Simulation summary

Calculations on an O atom (in C4H10AlO2; bonded to C and Al; one of 2 alike) of the adsorbed product of the step O-AlMe(OiPr)* + H2O2 → O-Al(OMe)(OiPr)* + H2O (earlier: AlMe2(OiPr) monomer binds at O-H and loses Me as CH4) on hydroxylated α-Al2O3(0001) surface with 15.3 bridging OH groups per nm² (coverage = 0.73/nm2) with PBEsol ΔSCF on r2SCAN+rVV10 geometries (remark: its lab check passed, but had no case like this; the product may have lower forms) yield an O 1s core-level binding energy (CLBE, from the surface's pre-adsorption vacuum level, aligned to one measured peak) of 535.13 eV and a ΔEB(O 1s) relative to the substrate line of 0.79 eV.